- clean Cu(111), reaction [C3H4F3S]* + HfCl4 → Cl* + [C3H4F3S]HfCl3 at a full inhibitor layer of CF3C2H4SH (bound by CF3C2H4SH → C3H4SF3* + ½ H2; 6.1 per nm²), 1.48 nm² of surface per supercell: rev-vdW-DF2//r²SCAN+rVV10 (remark: not checked against measurements; a higher saddle may lie on the way; a surface atom is drawn up, over an unknown barrier; an inhibitor lifts off the surface, over an unknown barrier; from a constrained structure, not a true saddle; the products lie above the transition state) transition-state energy (relative to the separated reactants) 2.06 eV
- amorphous MoO3 with an OH density of 4.1 nm⁻², as a model of native Mo oxide, reaction [C5H4N]H* + Ru(EtCp)2 → [C5H4N]Ru(EtCp)* + EtCpH (Ru(EtCp)2 = bis(ethylcyclopentadienyl)ruthenium) at a full inhibitor layer of pyridine (bound by pyridine → C5H4N* + H*; 2.0 per nm²), 1.46 nm² of surface per supercell: rev-vdW-DF2//r²SCAN+rVV10 (remark: not checked against measurements; a structure isn't fully relaxed; from a constrained structure, not a true saddle; its electronic state is in doubt; one patch of a glass that a learned potential made) transition-state energy (relative to the separated reactants) 2.15 eV, activation barrier (from the adsorbed state) 3.12 eV
- clean W(110), reaction MoCp2H2 → C10H11Mo* + H* (by C-H scission; MoCp2H2 = bis(cyclopentadienyl)dihydridomolybdenum) at a full inhibitor layer of butanethiol (bound by BuSH → C4H9S* + ½ H2; 6.1 per nm²), less one molecule per cell,, 1.48 nm² supercell, gas pressure 10 Pa: transition-state theory on rev-vdW-DF2//r²SCAN+rVV10 (remark: not checked against measurements; an unconfirmed saddle; assumes that the H is carried off; the inhibitors move aside, over an unknown barrier; the reference layer relaxed to a lower form; with estimated vibrations) log10 of the net rate per site in s⁻¹, ignoring competing reactions (150 °C) -8.8, log10 of the net rate per site in s⁻¹, ignoring competing reactions (250 °C) -7.3, log10 of the net rate per site in s⁻¹, ignoring competing reactions (350 °C) -6.2
- bare Ru(0001), reaction Ru(tmm)(CO)3 → C7H5O3Ru* + H* (by C-H scission; Ru(tmm)(CO)3 = tricarbonyl(trimethylenemethane)ruthenium) at a full inhibitor layer of butanoic acid (bound by nPrCOOH → C4H7O2* + ½ H2; 6.3 per nm²), less one molecule per cell,, 1.57 nm² cell: r²SCAN+rVV10 (remark: the inhibitors move aside, over an unknown barrier) Bader charge of the reacting C atom at the transition state -0.33 e, Bader charge of the reacting H atom at the transition state -0.08 e
- bare TiN(100), reaction [CH3S]* + Mo(CO)6 → [CH3S]Mo(CO)5* + CO at a full inhibitor layer of methanethiol (bound by MeSH → CH3S* + ½ H2; 6.2 per nm²), 1.78 nm² cell, gas at 10 Pa: transition-state theory on r²SCAN+rVV10 (remark: not checked against measurements; from a constrained structure, not a true saddle; with estimated vibrations) Arrhenius activation energy of the reaction from the adsorbed state (250 °C) 1.62 eV, log10 of the prefactor of the reaction from the adsorbed state in s⁻¹ (250 °C) 10.6, log10 of the rate constant of the reaction from the adsorbed state in s⁻¹ (250 °C) -5.0, log10 of the reverse rate constant in s⁻¹ (250 °C) 5.1, log10 of the reaction probability per collision (250 °C) -18.4
- clean Rh(111), tetrakis(dimethylamido)hafnium adsorbed on a full inhibitor layer of aniline (bound by aniline → C6H6N* + ½ H2; 3.0 per nm²), less one molecule per cell,, 0.99 nm² of surface per supercell: rev-vdW-DF2//r²SCAN+rVV10 (remark: not checked against measurements; its electronic state is in doubt; r2SCAN+rVV10's magnetism here may be an artefact) molecular adsorption energy (negative if bound) -1.13 eV
- rutile SnO2(110) with 4.7 nm⁻² terminal OH and 4.7 nm⁻² bridging OH, reaction O-H* + MoCl5 → O-MoCl4* + HCl, 1.29 nm² of surface per supercell: HSE06-D3(BJ)//r²SCAN+rVV10 (remark: r2SCAN+rVV10 missed its lab check on barriers; other bonds change too; sensitive to the slab's thickness; the saddle may be that of another motion) transition-state energy (relative to the separated reactants) -1.52 eV
- bare CoSi2(111), ending in a Si-Co-Si trilayer, reaction Hf(NMe2)4 → C8H23HfN4* + H* (by C-H scission; Hf(NMe2)4 = tetrakis(dimethylamido)hafnium) at a full inhibitor layer of (dimethylamino)trimethylsilane (bound by SiMe3(NMe2) → SiC5H14N* + H*; 2.7 per nm²), less one molecule per cell,, 1.10 nm² cell, gas at 10 Pa: transition-state theory on rev-vdW-DF2//r²SCAN+rVV10 (remark: not checked against measurements; assumes that the H is carried off; with estimated vibrations) log10 of the net rate per site in s⁻¹, ignoring competing reactions (150 °C) -16.1, log10 of the net rate per site in s⁻¹, ignoring competing reactions (250 °C) -14.7, log10 of the net rate per site in s⁻¹, ignoring competing reactions (350 °C) -13.7
- a-Al2O3 with an OH site density of 7.2 sites/nm², MoO2Cl2 adsorbed on a full inhibitor layer of butylsilane (bound by SiH3(nBu) + H* → SiC4H11* + H2; 2.7 per nm²), less one molecule per cell,, 1.11 nm² of surface per supercell: transition-state theory on HSE06-D3(BJ)//r²SCAN+rVV10 (remark: not checked against measurements; one patch of a glass that a learned potential made; the slab has a lower form; with estimated vibrations) Arrhenius activation energy of molecular desorption (400 °C) 0.92 eV, log10 of the rate constant of molecular desorption in s⁻¹ (250 °C) 9.4, log10 of the rate constant of molecular desorption in s⁻¹ (400 °C) 11.4, log10 of the rate constant of molecular desorption in s⁻¹ (550 °C) 12.6
- a-HfO2 with an OH site density of 6.7 sites/nm², reaction O-[C3H9Si]* + LaCp3 → O-La(C5H5)2* + [C3H9Si]C5H5 (LaCp3 = tris(cyclopentadienyl)lanthanum) at a full inhibitor layer of (dimethylamino)trimethylsilane (bound by SiMe3(NMe2) + H* → SiC3H9* + C2H7N; 2.5 per nm²), less one molecule per cell,, 1.19 nm² of surface per supercell: HSE06-D3(BJ)//r²SCAN+rVV10 (remark: not checked against measurements; one patch of a glass that a learned potential made) reaction energy (from the separated reactants to the adsorbed products) -0.54 eV, reaction energy (from the separated reactants to the separated products) 0.01 eV
- model Ru native oxide: disordered RuO2 overlayer on Ru(0001), 3.8 OH per nm², pentakis(dimethylamido)tantalum adsorbed, 1.57 nm² of surface per supercell: RPBE//r²SCAN+rVV10 (remark: not checked against measurements; its electronic state is in doubt; one patch of a glass that a learned potential made) molecular adsorption energy (negative if bound) 0.61 eV
- a-WO3 surface (4.1 OH nm⁻²) representing the native oxide of tungsten, reaction C6H11* + H2O → C6H12O + H* at a full inhibitor layer of 3-hexyne (bound by hexyne + H* → C6H11*; 2.7 per nm²), 1.46 nm² supercell, gas pressure 10 Pa: transition-state theory on HSE06-D3(BJ)//r²SCAN+rVV10 (remark: r2SCAN+rVV10 missed its lab check on layers' densities and losses; an approximate top, which may be no true saddle; one patch of a glass that a learned potential made; the loss may only thin the layer; with estimated vibrations) log10 of the net rate per site in s⁻¹, ignoring competing reactions (150 °C) -24.0, log10 of the net rate per site in s⁻¹, ignoring competing reactions (250 °C) -18.9, log10 of the net rate per site in s⁻¹, ignoring competing reactions (350 °C) -15.5, log10 of the net rate per site in s⁻¹, ignoring competing reactions (450 °C) -13.0